{"compound": "Ti4Sc3HfP4", "space_group": "I4mm", "method": "r2SCAN", "DOS near E_F (about ±0.4 eV) [states/eV per atom]": 0.668, "maximum zone-centre phonon frequency ω_max of the modelled cell [cm-1]": 376.6, "mixing energy relative to ScTiP and HfTiP in the P4/nmm structure [meV/atom]": -1.169}
{"compound": "AlGa2InAs4", "space_group": "P3m1", "method": "r2SCAN+D3(BJ)", "mean atomic volume [Å^3/atom]": 23.8}
{"compound": "CdIr2Ba", "space_group": "R-3m", "method": "PET-OMat-S (machine-learned potential)", "G_H [GPa]": 23.31, "VRH-averaged elastic modulus E [GPa]": 63.31, "stiffness matrix element C11 [GPa]": 188.1, "stiffness matrix element C12 [GPa]": 108.3, "stiffness matrix element C13 [GPa]": 9.79, "stiffness matrix element C33 [GPa]": 107.1}
{"compound": "In3AlAs2P2", "space_group": "Fmm2", "method": "PBEsol", "v_t (polycrystal) [km/s]": 2.593, "θ_D^el [K]": 293.1}
{"compound": "Pt3Ni2In", "space_group": "P4/mmm", "method": "r2SCAN", "stiffness matrix element C13 [GPa]": 191.6, "stiffness matrix element C33 [GPa]": 215.8, "stiffness matrix element C44 [GPa]": 78.25, "largest on-site spin moment [μ_B]": 0.877, "polycrystalline Poisson's ratio ν (Hill average)": 0.394, "longitudinal wave velocity of the polycrystalline aggregate [km/s]": 4.115}
{"compound": "Cs2BrIF2", "space_group": "I4mm", "method": "HSE06", "theoretical band gap [eV]": 3.31}
{"compound": "AlSc2N3", "space_group": "Pmmm", "method": "HLE17", "CBM effective mass [m0]": 0.33}
{"compound": "NbTaV", "space_group": "P3m1", "method": "PBEsol", "stiffness matrix element C13 [GPa]": 158.6, "stiffness matrix element C33 [GPa]": 262.4, "stiffness matrix element C44 [GPa]": 55.82, "direction-averaged ω_p [eV]": 6.243, "Drude ħω_p (ab-plane component) [eV]": 6.075, "c-axis Drude plasma frequency [eV]": 6.565}
{"compound": "LiBa2O2Br", "space_group": "R-3m", "method": "PBEsol", "mean atomic volume [Å^3/atom]": 24.9}
{"compound": "CuNa2RbS2", "space_group": "I4/mmm", "method": "MACE-MPA-0 (machine-learned potential)", "mean atomic volume [Å^3/atom]": 27.7}
{"compound": "GaIrNb", "space_group": "P-62m", "method": "vdW-DF-C09", "remark": "doubtful: it includes the strain energy of another functional's geometry", "E_form [eV/atom]": -0.56}
{"compound": "VTi", "space_group": "Imma", "method": "r2SCAN", "ρ [g/cc]": 5.387, "mean nearest-neighbour distance [angstrom]": 2.545}
{"compound": "SnSi11", "space_group": "P3m1", "method": "PET-MAD-S 1.6 (machine-learned potential)", "bulk modulus B_0 [GPa]": 82}
{"compound": "GaV4MgC2", "space_group": "P-6m2", "method": "r2SCAN", "room-temperature resistivity [micro-ohm cm]": 42.2}
{"compound": "PdCaF6", "space_group": "Fm-3m", "method": "evGW0@PBEsol", "theoretical band gap [eV]": 6.77}
{"compound": "RuNb5", "space_group": "P4/mmm", "method": "HSE06", "theoretical band gap [eV]": 0.00}